Formula, Symmetry, Functional, Result, experiment
BiCu3Se4, I-42m, r2SCAN meta-GGA, density 6.36 g cm⁻³; E_hull (compound itself excluded from the hull) 38 meV per atom; E_coh 3.24 eV atom⁻¹; density of states at the Fermi level 0.56 per eV per atom, -
ScInSi2Se6, R3, r2SCAN+rVV10, density 4.63 g cm⁻³; E_hull (compound itself excluded from the hull) 7 meV per atom; E_coh 4.17 eV atom⁻¹, -
orthorhombic Co16BeAl15, Cmmm, r2SCAN meta-GGA, density 6.28 g cm⁻³; E_hull (compound itself excluded from the hull) 6 meV per atom; E_coh 4.67 eV atom⁻¹; density of states at the Fermi level 0.18 per eV per atom, -
GaAl2BC3, P63mc, r2SCAN+rVV10, density 3.52 g cm⁻³; E_coh 5.75 eV atom⁻¹, -
tetragonal Ta18As5Se4, P4/nmm, r2SCAN+rVV10, density 13.39 g cm⁻³; E_hull (compound itself excluded from the hull) 41 meV per atom; E_coh 7.02 eV atom⁻¹; density of states at the Fermi level 0.34 per eV per atom, -
hexagonal NdThNi4, P6/mmm, DFT (PBEsol), density 9.55 g cm⁻³; density of states at the Fermi level 1.07 per eV per atom, -
orthorhombic Cs2ZnTe2, Ibam, r2SCAN+rVV10, density 4.65 g cm⁻³; E_coh 2.73 eV atom⁻¹, -
monoclinic vanadium(V) oxide, C2/m, r2SCAN+D4, density 3.20 g cm⁻³; E_hull (compound itself excluded from the hull) 46 meV per atom, V2O5 (Pmmn): density = 3.357 g/cm³
tetragonal RbGe4Nb16Te16, P4/m, r2SCAN+rVV10, density 6.11 g cm⁻³; E_hull (compound itself excluded from the hull) -6 meV per atom; E_coh 5.09 eV atom⁻¹; density of states at the Fermi level 0.11 per eV per atom, -
monoclinic Na12(CN2)5, C2/m, r2SCAN+rVV10, density 2.07 g cm⁻³; E_hull (compound itself excluded from the hull) 13 meV per atom; E_coh 4.26 eV atom⁻¹; density of states at the Fermi level 0.03 per eV per atom, -
NP-LaPtSn, -, r2SCAN meta-GGA, density 10.37 g cm⁻³; E_hull (compound itself excluded from the hull) 14 meV per atom; E_coh 5.44 eV atom⁻¹; density of states at the Fermi level 0.67 per eV per atom, -
tetragonal NiSnGe2As4, I-42m, HSE06+D3, density 5.83 g cm⁻³; E_hull (compound itself excluded from the hull) 151 meV per atom, -
tetragonal ThCu2Si2, I4/mmm, r2SCAN meta-GGA, density 8.35 g cm⁻³; E_hull (compound itself excluded from the hull) -77 meV per atom; E_coh 5.21 eV atom⁻¹; density of states at the Fermi level 0.27 per eV per atom, -
hexagonal K2MgAuAs, P6_3/mmc, r2SCAN meta-GGA, density 3.90 g cm⁻³; E_hull (compound itself excluded from the hull) 122 meV per atom; E_coh 2.46 eV atom⁻¹, -
SnGe8As, R-3m, r2SCAN+rVV10, density 5.47 g cm⁻³; E_hull (compound itself excluded from the hull) 18 meV per atom; E_coh 3.90 eV atom⁻¹; density of states at the Fermi level 0.12 per eV per atom, -
tetragonal Ta2NiRh2Ir3, P-4m2, r2SCAN meta-GGA, density 17.50 g cm⁻³; E_hull (compound itself excluded from the hull) 4 meV per atom; E_coh 7.26 eV atom⁻¹; density of states at the Fermi level 0.45 per eV per atom, -
orthorhombic CdZnSeS, Pca2_1, r2SCAN+rVV10, density 5.07 g cm⁻³; E_hull (compound itself excluded from the hull) 35 meV per atom; E_coh 3.01 eV atom⁻¹, -
Be2TiO4, R-3, r2SCAN meta-GGA, density 3.15 g cm⁻³; E_hull (compound itself excluded from the hull) 84 meV per atom; E_coh 6.42 eV atom⁻¹, -
Ba2Cu5Si2, C2/m, r2SCAN meta-GGA, density 5.57 g cm⁻³; E_coh 3.88 eV atom⁻¹; density of states at the Fermi level 0.204 per eV per atom, -
trigonal MgPd3Te6, P-31m, DFT (PBEsol), density 7.71 g cm⁻³; E_hull (compound itself excluded from the hull) 84 meV per atom; density of states at the Fermi level 0.60 per eV per atom, -
tetragonal Y2MnRh5B2, P4/mbm, r2SCAN meta-GGA, density 8.91 g cm⁻³; E_hull (compound itself excluded from the hull) -14 meV per atom; E_coh 5.88 eV atom⁻¹; density of states at the Fermi level 0.38 per eV per atom, -
monoclinic Zr5TiNi6SiAs5, P2_1/m, r2SCAN meta-GGA, density 7.75 g cm⁻³; E_coh 5.38 eV atom⁻¹; density of states at the Fermi level 0.513 per eV per atom, -
orthorhombic Rb4NaCuO3, Immm, r2SCAN+rVV10, density 3.86 g cm⁻³; E_hull (compound itself excluded from the hull) 70 meV per atom; E_coh 3.04 eV atom⁻¹, -
trigonal La3Al8C8, P-3m1, r2SCAN meta-GGA, density 4.42 g cm⁻³; E_hull (compound itself excluded from the hull) 86 meV per atom; E_coh 5.57 eV atom⁻¹; density of states at the Fermi level 0.19 per eV per atom, -